First-principles data

| compound | system | theory | shortest In-Cu distance from the solute [Å] | Bader charge of the In solute [e] | Voronoi volume of the In solute [Å³] |
|---|---|---|---|---|---|
| In solute atom at the Σ3 (111) symmetric tilt grain boundary about [1-10] in fcc Cu | optimal segregation site, A = 0.66 nm² per solute atom | r2SCAN meta-GGA | 2.60 | 0.42 | 12.6 |